Computed values

Crystal	Symmetry	Case	Theory	Cell volume per atom [Å^3/atom]
CuPt-type GaInAs2	-	1 GPa	DFT-LDA	24.5
ZrSi3C2Ge2	P3m1	-	PET-MAD-S 1.6 (machine-learned potential)	14.9
ScInGa2O6	P3m1	-	GGA-PBEsol	11.6
monoclinic TaNbO4 (tantalum niobium oxide)	P21/c, No. 14	-	r²SCAN	11.8
Mg3Zn5O8	Pm	-1% biaxial strain in the (001) plane	PET-MAD-S 1.6 (machine-learned potential)	12.3
tetragonal In5GaP6 (indium gallium phosphide)	P-4m2, No. 115	[001] axis strained uniaxially by +2%	GGA-PBE	25.6
hexagonal Eu6AgIn intermetallic	P-6m2, No. 187	-	GGA-PBEsol	30.5
cubic Ba2TiRuO6 (barium titanium ruthenium oxide)	Fm-3m, No. 225	-	r²SCAN	12.8